First-principles data

Task: estimate the PBEsol result for MgCo3V4O12 in Im-3.
Answer: largest spin moment on one atom 1.320 μB

Task: estimate the MS-B86bl result for UCs2I6 in Fm-3m, No. 225.
Answer: largest spin moment on one atom 2.218 μB

Q: What does HSE06 give for 1T-CrS2?
A: The largest spin moment on one atom is 2.857 μB.

Q: What does PBEsol give for AgCoY2O6 in R-3, No. 148 (remark: doubtful)?
A: The largest spin moment on one atom is 0.882 μB.

Q: What does r²SCAN+rVV10 give for Ge2MnSe4 in C2/m, No. 12 (ferromagnetic alignment)?
A: The largest spin moment on one atom is 3.689 μB.

Q: What does HSE06 give for ReCs2F6 in P-3m1, No. 164 ((0001) in-plane biaxial strain of +1.5%, no out-of-plane cell relaxation)?
A: The largest spin moment on one atom is 1.558 μB.

Task: estimate the mBEEF result for NiLaO6I in P312, No. 149.
Answer: largest spin moment on one atom 1.669 μB

Q: What does MS-PBEl give for MnS2 in Fd-3m, No. 227 (at the lattice parameters of TiS2)?
A: The largest spin moment on one atom is 3.147 μB.
When unstrained MnS2 (pyrite, Pa-3) is measured, the ordered moment is 5 μB (for Mn).

Task: estimate the HSE06 result for AuCu3-type Sn3U (remark: not the ground state; doubtful).
Answer: largest spin moment on one atom 2.604 μB, Poisson's ratio (Hill average) 0.303, longitudinal speed of sound in a polycrystal 3.197 km/s, transverse speed of sound in a polycrystal 1.698 km/s and elastic Debye temperature 190.9 K
Measurements on it find a Debye temperature of 250 K (powder, Mössbauer lattice temperature at the Sn site, using bare 119Sn mass, 119Sn Mössbauer spectroscopy).

Task: estimate the HSE06 result for RbKMoCl4Br2 in C2 (+2.4% uniaxial strain along [001]).
Answer: largest spin moment on one atom 1.528 μB

Task: estimate the HSE06 result for CrUBa2O6 in Fm-3m, No. 225.
Answer: largest spin moment on one atom 2.808 μB

Q: What does LDA give for NiCrF6 in R-3, No. 148?
A: The largest spin moment on one atom is 1.720 μB.